Compound, System, Theory, Remark, Result
"hydroxylated anatase TiO2(001), with 4.7 terminal OH per nm²", "Ti atom (in C2H7O3Ti; bonded to 3 O, and to 2 O of the surface) of the adsorbed product of the step O-Ti(OMe)3* + H2O → O-Ti(OH)(OMe)2* + MeOH (earlier: Ti(OMe)4 monomer binds at O-H and loses OMe as MeOH), coverage 0.78 per nm²", r2SCAN ΔSCF on r2SCAN+rVV10 geometries, not checked against measurements; the real surface's full reconstruction is left out; the product may have lower forms; less sure for a transition metal in a compound, core-level Ti 2p3/2 binding-energy shift (relative to Ti bonded to 4 O in gaseous Ti(OMe)4) 0.44 eV; initial-state part of the Ti 2p3/2 shift (relative to Ti bonded to 4 O in gaseous Ti(OMe)4) 1.65 eV; final-state (screening) part of the Ti 2p3/2 shift (relative to Ti bonded to 4 O in gaseous Ti(OMe)4) -1.21 eV
"bare, unpassivated (001) surface of the C54 polymorph of TiSi2", "surface Ti atom (bonded to 8 Si, and to Br and Ti of the adsorbate; level with the adsorbate-free surface's top heavy atom; one of 2 alike) beside intact adsorbed TiBr4, coverage 0.64 per nm²", RPBE ΔSCF on r2SCAN+rVV10 geometries, "its lab check passed, but had no case like this; the thin slab distorts; the surface is metastable, as it has a lower form; partly dissociated, with a bond stretched by over 18%", Ti 2p3/2 CLS relative to the substrate component 0.55 eV
bare TiN (100) substrate, "Ti atom (bonded to 4 F, and to N of the surface) of intact adsorbed TiF4, coverage 0.86 per nm²", RPBE ΔSCF on r2SCAN+rVV10 geometries, not checked against measurements; less sure for a transition metal in a compound, shift in Ti 2p3/2 core ionisation energy (binding energy plus adsorbate-free surface work function) relative to titanium attached to 4 F in TiF4 gas -8.88 eV
adsorbate-free W (110) facet, "Ti atom (bonded to 4 Cl, and to 4 W of the surface) of intact adsorbed TiCl4, coverage 0.88 per nm²", RPBE ΔSCF on r2SCAN+rVV10 geometries, "not checked against measurements; at best metastable, as a reacted form is lower; less sure for a transition metal in a compound", shift in Ti 2p3/2 core ionisation energy (binding energy plus adsorbate-free surface work function) relative to titanium attached to 4 Cl in TiCl4 gas -5.51 eV
"hydroxylated monoclinic HfO2(-111), with 2.3 terminal OH and 2.3 bridging OH per nm²", "Ti atom (in C6H14O2Ti; bonded to 2 O, and to 3 O of the surface) of the adsorbed product of the step O-H* + O-Ti(OiPr)3* → (O)2Ti(OiPr)2* + iPrOH (earlier: Ti(OiPr)4 binds at O-H and loses OiPr as iPrOH), coverage 0.76 per nm²", PBEsol ΔSCF on r2SCAN+rVV10 geometries, not checked against measurements; the product may have lower forms; less sure for a transition metal in a compound, core-level Ti 2p3/2 binding-energy shift (relative to Ti bonded to 4 O in gaseous Ti(OiPr)4) -0.15 eV